1. rearranged model of OH-containing a-SiO₂ with HCl adsorbed at an areal density of 0.7 nm⁻², 1.45 nm² slab cell: rev-vdW-DF2//r2SCAN+rVV10 (remark: a rebuilt layer, which a real surface needn't reach; one patch of a glass that a learned potential made) vacuum level shift relative to the unmodified surface, referenced to the electrostatic potential deep in the slab 0.34 eV